Calculated properties

GGA-PBE predicts that GaO₃Sc [No. 12] has a calculated lowest direct bandgap of 3.959 eV.